| formula | space group | case | theory | remark | result |
|---|---|---|---|---|---|
| cubic FeSi2 | Fm-3m | +1.5% shear strain between [110] and [001] | r2SCAN-L | - | DOS near E_F (about ±0.2 eV) 0.884 states/eV per atom; average electron speed at the Fermi level 4.020 10⁵ m/s; strain energy 0.375 meV atom⁻¹; shear stress 0.602 GPa |
| HfZr3Co4Pt4In4 | P-43m | - | MACE-MPA-0 (machine-learned potential) | - | elastic constant C11 150.7 GPa; elastic constant C12 158.1 GPa; elastic constant C44 74.01 GPa |
| monoclinic W2N3I3 | Pm | - | r2SCAN+rVV10 | - | ΔH_f -0.2 eV atom⁻¹ |
| full-Heusler ZrCo2Ga | Fm-3m | +2% biaxial strain in the (001) plane, other dimensions held | r2SCAN | - | DOS near E_F (about ±0.2 eV) 0.417 states/eV per atom; average electron speed at the Fermi level 3.704 10⁵ m/s; spin polarization near the Fermi level 53.15 %; maximum local spin moment 0.867 μB; strain energy 11.09 meV atom⁻¹; ⟨σ_∥⟩ (tension positive) 6.722 GPa |
| ScPt5As | P4/mmm | - | HSE06 | without LO-TO splitting | highest optical phonon frequency at Γ 272 cm^-1 |
| monoclinic CuCr2S4 | P2/m | - | LDA | doubtful: differences from other cells or methods may come from unequal k-meshes, smearings or other settings | spin polarization near the Fermi level 83.48 % |
| rhombohedral NbNi2Si3 | R3m | - | PET-OMat-S (machine-learned potential) | - | volume per atom 14 Å3/atom |
| monoclinic Au3Cu7 | C2/m | - | PBEsol | - | DOS near E_F (about ±0.2 eV) 0.284 states/eV per atom |